Calculated properties

Within r²SCAN+rVV10, CsYGeSe3 (P21/m) is found to have a field gradient Vzz (Cs) of -7.72 ×10²¹ V/m², a field gradient's asymmetry (Cs) of 0.63, a quadrupole coupling size (Cs) of 0.640 MHz, a highest NQR line (Cs) of 0.131 MHz, a field gradient Vzz (Y) of 0.78 ×10²¹ V/m² and a field gradient's asymmetry (Y) of 0.57.